First-principles data

monoclinic Cs2Rb2Au2AsP (Pm) was studied in PET-MAD-S 1.6 (machine-learned potential), where its B0 equals 20 GPa.
RuZn3 (Pmmm) was studied in PBEsol, where its B0 equals 145 GPa.
Within PBEsol, orthorhombic RbInBr3 (Imm2) is found to have a B0 of 6 GPa.
rhombohedral ordered Zn0.8Hg0.2Te (R3m) was studied in Stillinger-Weber (force field), where its B0 equals 50 GPa.